compound & symmetry & case & functional & remark & average distance d_avg from Li to the 12 nearest atoms [Å] \\
\hline
Li2Cd2Ag & P4/n & 2 + 2 superlattice & r2SCAN & doubtful & 2.947 \\